Relaxed structures from a DFT study of Cl on S's site next to Nb on W's site in WS2 (P63/mmc); 2H polytype, at the measured lattice

They can include metastable forms, forms that only their symmetry keeps from distorting, and reference structures, such as a clean host or a free molecule. Many lattices were held, and may come from another functional. Learned potentials proposed many of the starting structures, and made any amorphous part.

A supercell with the defect (1 Cl, 1 Nb, 79 S and 39 W atoms), relaxed in r2SCAN:
120
Lattice="6.306 -10.9223 0 3.153 0 12.323 -11.0355 -8.1917 0" pbc="T T T"
S -3.155 -18.204 1.511
S -4.731 -15.473 1.514
S -1.578 -15.473 1.513
S -6.307 -12.744 1.513
S -3.154 -12.743 1.513
S -0.001 -12.743 1.514
S 3.151 -12.743 1.514
S -7.885 -10.012 1.512
S -4.73 -10.013 1.513
S -1.577 -10.013 1.513
S 1.575 -10.013 1.514
S 4.727 -10.013 1.513
S -6.307 -7.281 1.513
S -3.154 -7.281 1.513
S -0.001 -7.282 1.514
S 3.152 -7.282 1.514
S -4.731 -4.551 1.514
S -1.578 -4.551 1.514
S 1.575 -4.551 1.513
S -0.003 -1.82 1.513
W -4.731 -17.294 3.079
W -1.578 -17.293 3.079
W -6.307 -14.563 3.08
W -3.154 -14.563 3.081
W -0.001 -14.563 3.08
W -7.883 -11.833 3.079
W -4.73 -11.834 3.08
W -1.577 -11.833 3.08
W 1.575 -11.833 3.081
W 4.728 -11.832 3.08
W -9.461 -9.101 3.079
W -6.307 -9.102 3.078
W -3.153 -9.102 3.079
W -0.001 -9.102 3.081
W 3.152 -9.102 3.081
W -4.729 -6.371 3.08
W -1.577 -6.372 3.081
W 1.576 -6.371 3.08
W -3.154 -3.641 3.081
W -0.001 -3.64 3.08
S -3.155 -18.204 4.646
S -4.73 -15.474 4.647
S -1.577 -15.473 4.647
S -6.307 -12.743 4.646
S -3.153 -12.743 4.647
S -0.001 -12.743 4.647
S 3.152 -12.743 4.648
S -7.885 -10.012 4.643
S -4.729 -10.012 4.644
S -1.577 -10.012 4.647
S 1.576 -10.012 4.648
S 4.729 -10.012 4.647
S -6.307 -7.281 4.645
S -3.153 -7.282 4.647
S 0 -7.282 4.647
S 3.152 -7.282 4.647
S -4.731 -4.551 4.647
S -1.577 -4.551 4.647
S 1.575 -4.551 4.646
S -0.001 -1.82 4.647
Cl -6.302 -9.139 7.595
S -1.608 -17.271 7.659
S -3.153 -14.561 7.676
S 0.007 -14.562 7.679
S 3.166 -14.554 7.677
S -4.718 -11.846 7.672
S -1.566 -11.837 7.674
S 1.585 -11.832 7.678
S 4.733 -11.829 7.678
S -3.136 -9.104 7.676
S 0.011 -9.104 7.678
S 3.158 -9.101 7.679
S 6.304 -9.101 7.68
S -1.564 -6.374 7.679
S 1.582 -6.378 7.677
S 4.733 -6.369 7.68
S -4.686 -6.348 7.658
S 3.149 -3.657 7.673
S 0.002 -3.644 7.675
S 1.571 -0.911 7.676
W -1.579 -15.466 9.242
W 1.593 -15.465 9.242
W -3.147 -12.745 9.24
W 0.008 -12.743 9.243
W 3.163 -12.739 9.246
W -4.701 -10.034 9.243
W -1.567 -10.016 9.241
W 1.583 -10.013 9.247
W 4.731 -10.01 9.247
W 7.882 -10.016 9.244
Nb -6.3 -7.259 9.24
W -3.141 -7.287 9.243
W 0.009 -7.284 9.246
W 3.158 -7.281 9.247
W 6.31 -7.279 9.246
W -1.57 -4.551 9.245
W 1.578 -4.558 9.241
W 4.734 -4.544 9.244
W 0.003 -1.822 9.241
W 3.134 -1.843 9.243
S -1.593 -17.276 10.827
S -3.15 -14.558 10.812
S 0.008 -14.564 10.807
S 3.165 -14.557 10.813
S -4.715 -11.831 10.812
S -1.568 -11.835 10.81
S 1.584 -11.833 10.813
S 4.738 -11.831 10.813
S -6.301 -9.137 10.79
S -3.147 -9.113 10.807
S 0.006 -9.105 10.812
S 3.158 -9.101 10.814
S 6.308 -9.101 10.812
S -4.699 -6.353 10.827
S -1.566 -6.374 10.811
S 1.582 -6.373 10.814
S 4.735 -6.366 10.812
S 0.005 -3.642 10.811
S 3.147 -3.641 10.812
S 1.583 -0.92 10.808
